DFT results

| crystal | space group | system | method | result |
|---|---|---|---|---|
| Rh9Te16 | P2/m | - | r²SCAN+rVV10 | net magnetic moment 0.00 μB per atom |
| ZrNb<sub>3</sub>C<sub>4</sub> | R-3m | neutral vacancy on the carbon sublattice (V<sub>C</sub>) | r²SCAN with the RPA's correction | energy of a vacancy of C with the RPA's correction 0.21 eV |